Calculated properties

FeNi(100) deposited on FeCo(110) was studied in r²SCAN+rVV10, where its work of separation equals 4.41 J/m^2, its smallest cross-interface atomic separation equals 2.30 Å and its contact potential difference equals -0.516 eV. monoclinic BiVO4(010) deposited on AgTcO4(001) was studied in r²SCAN+rVV10, where its work of separation equals 0.974 J/m^2, its smallest cross-interface atomic separation equals 2.48 Å and its interface dipole equals 0.0985 eV. Within r²SCAN+rVV10, GaAs(110) deposited on Bi2S3(100) is found to have a work of separation of 0.443 J/m^2, a smallest cross-interface atomic separation of 2.48 Å and an interface dipole of 0.575 eV. PbI2(0001) [4H polytype] deposited on GaAs(111)A, lattice match 3 was studied in r²SCAN+rVV10, where its work of separation equals 0.228 J/m^2, its smallest cross-interface atomic separation equals 3.45 Å and its interface dipole equals -0.168 eV. Within r²SCAN+rVV10, BaSb2O6(11-20) deposited on SnO2(101) is found to have a work of separation of 1.45 J/m^2, a smallest cross-interface atomic separation of 2.05 Å and an interface dipole of -1.06 eV. Pd(110) deposited on monoclinic Al2O3(100) was studied in r²SCAN+rVV10 (remark: this method failed a lab check: work of separation), where its work of separation equals 1.05 J/m^2. Au(100) deposited on ZnAl2Te4(100) was studied in r²SCAN+rVV10 (remark: this method failed a lab check: work of separation), where its work of separation equals 0.966 J/m^2. Al(110) deposited on Gd2BiO2(101) was studied in r²SCAN+rVV10, where its work of separation equals 1.16 J/m^2, its smallest cross-interface atomic separation equals 1.79 Å and its contact potential difference equals 2.11 eV. PbI2(0001) [4H polytype] deposited on hexagonal MoS2(0001) was studied in r²SCAN+rVV10, where its work of separation equals 0.207 J/m^2, its smallest cross-interface atomic separation equals 3.68 Å and its interface dipole equals -0.0712 eV. Within r²SCAN+rVV10, Ba3P14(010) deposited on SrTiO3(110) is found to have a work of separation of 0.797 J/m^2, a smallest cross-interface atomic separation of 2.51 Å and an interface dipole of 0.599 eV. Within r²SCAN+rVV10, InSe(0001) [P63/mmc] deposited on YN(100) is found to have a work of separation of 0.493 J/m^2, a smallest cross-interface atomic separation of 3.14 Å and an interface dipole of 0.698 eV. Si(110) deposited on CuGaSe2(110) was studied in r²SCAN+rVV10, where its work of separation equals 1.99 J/m^2, its smallest cross-interface atomic separation equals 2.25 Å and its interface dipole equals 0.265 eV. Within r²SCAN+rVV10, GeS(001) deposited on BaHI(001) is found to have a work of separation of 0.149 J/m^2, a smallest cross-interface atomic separation of 3.62 Å and an interface dipole of -0.0126 eV. Within r²SCAN+rVV10, ZnSe(110) deposited on HgF2(110) is found to have a work of separation of 1.40 J/m^2, a smallest cross-interface atomic separation of 1.92 Å and an interface dipole of 0.0997 eV. Within r²SCAN+rVV10, WP2(010) deposited on hexagonal Co(10-11), lattice match 3 is found to have a work of separation of 2.85 J/m^2, a smallest cross-interface atomic separation of 2.14 Å and a contact potential difference of 0.294 eV. Within r²SCAN+rVV10, Ba2ZnBi2(010) deposited on Cs2TeCl6(100) is found to have a work of separation of 0.292 J/m^2, a smallest cross-interface atomic separation of 3.33 Å and an interface dipole of 0.314 eV. Within r²SCAN+rVV10, Pbca PdS2(001) on Cmcm KCuO2(010) is found to have a work of separation of 0.279 J/m^2, a smallest cross-interface atomic separation of 3.23 Å and an interface dipole of 1.85 eV. Within r²SCAN+rVV10, Li(110) deposited on Sr3GeO(100) (remark: this method failed a lab check: work of separation) is found to have a work of separation of 0.787 J/m^2. Within r²SCAN+rVV10, ZrC(001) (rock salt structure) covered by Co(0001) is found to have a work of separation of 2.88 J/m^2, a work of adhesion (lesser of the work of separation and twice the metal surface energy) of 2.88 J/m^2, an equilibrium contact angle of 82.5 degrees and a film–substrate separation of 1.82 Å. Within r²SCAN+rVV10, KGa3(112) deposited on Sr2TiO4(001) is found to have a work of separation of 0.608 J/m^2, a smallest cross-interface atomic separation of 1.85 Å and an interface dipole of 1.82 eV. Na2S(110) deposited on Y2Si2O7(010) was studied in r²SCAN+rVV10, where its work of separation equals 1.07 J/m^2, its smallest cross-interface atomic separation equals 2.27 Å and its interface dipole equals 0.537 eV. Within r²SCAN+rVV10, Ge(100) deposited on Ca4Sb2O(001), lattice match 2 is found to have a work of separation of 0.921 J/m^2, a smallest cross-interface atomic separation of 2.78 Å and an interface dipole of 1.08 eV. Within r²SCAN+rVV10, Na(110) deposited on TaVO5(100) (remark: this method failed a lab check: work of separation) is found to have a work of separation of 1.30 J/m^2. Within r²SCAN+rVV10, Pt(111) deposited on LiTl(110), lattice match 3 is found to have a work of separation of 3.15 J/m^2, a smallest cross-interface atomic separation of 2.55 Å and a contact potential difference of 2.23 eV.